Computed values

We ran PET-OMat-S (machine-learned potential) on ZrCu3NiGa [R3m] and found that its bulk modulus is 136 GPa.

When CaPd₂P₂ [P4/mmm] is calculated with HSE06, the bulk modulus is 112 GPa.

We ran r2SCAN on Gd₃RbNa₂S₆ [C2/m] and found that its bulk modulus is 45 GPa.

We ran MACE-MPA-0 (machine-learned potential) on La₃Y₃Zn₃Al₂Ga [Imm2] and found that its bulk modulus is 53 GPa.